Calculated properties

| formula | symmetry | functional | density of states within about 0.2 eV of the Fermi level [states/eV per atom] | mean Fermi velocity [10⁵ m/s] | spin polarisation near the Fermi level [%] | largest spin moment on one atom [μB] |
|---|---|---|---|---|---|---|
| TaFeTe₂ | P3m1, No. 156 | r²SCAN+rVV10 | 0.212 | 2.084 | -81.47 | 1.421 |